Crystal, Symmetry, System, expt., Functional, Remark, Result
LaAlO3, Imma, -, "LaAlO3 (perovskite, R-3c): formation enthalpy = -3.7345 eV/atom (298 K)", r2SCAN, -, formation energy -3.62 eV per atom
InAuCuBi, "P3m1, trigonal", -, -, PBEsol, -, density of states within about 0.4 eV of the Fermi level 0.368 states/eV per atom
Cu4Zn5, "I4/mmm, tetragonal", -, -, AM05, -, density of states within about 0.2 eV of the Fermi level 0.211 states/eV per atom
Y7Pt3, "P6_3mc, hexagonal", "neutral carbon at an interstitial site, simulation box of 40 atoms", -, r2SCAN, -, largest shift of a host atom 0.190 Å
Zr6Ru5Pd, "C2/m, monoclinic", -, -, BLYP, -, density of states within about 0.4 eV of the Fermi level 0.597 states/eV per atom
RuRhPt2Al4(110) surface, "P4mm, tetragonal", 4.3 Å thick layer, -, HSE06, -, work function 4.89 eV
ZrTiN, "Pmmn, orthorhombic", -, -, PBEsol, -, density of states within about 0.4 eV of the Fermi level 0.696 states/eV per atom
Co3Zn, R-3m, "(11-20) surface, 6.3 Å film", -, HISS, doubtful: it includes the strain energy of another functional's geometry, surface energy 1.67 J/m²
Mn2VGeN, "I4/mcm, tetragonal", -, -, LAK, doubtful, density of states within about 0.4 eV of the Fermi level 0.483 states/eV per atom; spin polarisation near the Fermi level -41.71 %; largest spin moment on one atom 3.569 μB
Sr3As2P, P-62m, -, -, BEEF-vdW, doubtful: the gap is so narrow that the bands may be inverted, hole mass (harmonic mean over directions) 0.589 m_e
BaPd2SnSb(100) surface, "P4/nmm, tetragonal", 4.7 Å thick layer, -, r2SCAN, -, density of states within about 0.2 eV of the Fermi level 0.708 states/eV per atom
CsHSe, R3m, -, -, r2SCAN, -, computed widest gap near the Fermi level 3.177 eV; computed gap between filled and empty levels 3.177 eV
Zn6STe5, "Pm, monoclinic", -, -, HSE06, -, computed widest gap near the Fermi level 1.750 eV; computed gap between filled and empty levels 1.750 eV
Pb4Cd2TeSe5, "C2, monoclinic", -, -, PET-MAD-S 1.6 (machine-learned potential), -, highest zone-centre vibration of the computed cell 146.0 cm⁻¹; energy of mixing from Pb2CdSe3 and Pb2CdTe3 in the Immm structure 7.509 meV/atom
MgZn3SeTe3, Cm, -, -, HISS, -, electron effective mass 0.19 electron masses
Sr2GeO4, Fddd, "(010) surface, 7.8 Å film", -, r2SCAN, -, electron affinity 2.55 eV
rock-salt YS, Fm-3m, "(001) surface, 8.2 Å film", -, r2SCAN, -, surface energy 0.65 J/m²
ZrIr2Cu, "P4/mmm, tetragonal", -, -, HSE06, -, formation energy -0.62 eV per atom
CaIn2TeS3, "C2, monoclinic", -, -, PET-MAD-S 1.6+D3(BJ) (machine-learned potential), -, formation energy -1.10 eV per atom
Al4PAs2Sb, "Amm2, orthorhombic", "substitutional nitrogen impurity at the arsenic site, 1-in-12 replacement", -, HSE06, -, computed widest gap near the Fermi level 0.933 eV; computed gap between filled and empty levels 0.933 eV
Pt3PdNi4, P4mm, "(110) surface, 9.5 Å film", -, HSE06, "doubtful: the cells may be in different spin or electronic states, so their differences needn't come from the stated change", magnetic moment 0.71 μB per atom
In4Al3PAs6, R3m, -, -, PBEsol, doubtful: it relaxed to a cell whose proportions differ from the given one's by over 8%, computed widest gap near the Fermi level 0.385 eV; computed gap between filled and empty levels 0.385 eV
Pt11In5, "P2/m, monoclinic", "neutral platinum-site vacancy (site 3 of 7), simulation box of 32 atoms", -, r2SCAN, -, density of states within about 0.4 eV of the Fermi level 0.403 states/eV per atom
WRhAl2, "Cmmm, orthorhombic", -, -, PBEsol, -, volume 14.2 Å³ per atom
Ru2Pt5AgAl7, Cm, "Ge substituting for Al (site 4 of 7), 1 in 21", -, OFR2, doubtful: it includes the strain energy of another functional's geometry, substitution energy 0.63 eV
Pt, Fm-3m, "Sn substituting for Pt, 1 in 27", -, HSE06, -, density of states within about 0.4 eV of the Fermi level 1.076 states/eV per atom
TiPtSi, "Pnma, orthorhombic", "neutral carbon at an interstitial site, 24-atom cell, chemical potentials of the pure elements", -, r2SCAN+SOC, doubtful: it includes the strain energy of another functional's geometry, formation energy 2.12 eV
TiAuZn2(110) surface, "Fm-3m, cubic", 8.7 Å thick layer, -, r2SCAN, -, density of states within about 0.2 eV of the Fermi level 0.612 states/eV per atom
Sc3As2Se, "C2/m, monoclinic", "substitutional germanium impurity at the arsenic site, 1-in-10 replacement", -, r2SCAN, -, substitution energy 1.28 eV
KCuTe(11-20) surface, "P-6m2, hexagonal", 6.6 Å thick layer, -, PBEsol, -, electron affinity 2.40 eV
BiSb3O2S4, "Cm, monoclinic", -, -, r2SCAN, -, electron effective mass 0.38 electron masses
Ca3Al2Si2(010) surface, "Immm, orthorhombic", 11.1 Å thick layer, -, LDA, -, computed band gap 0.00 eV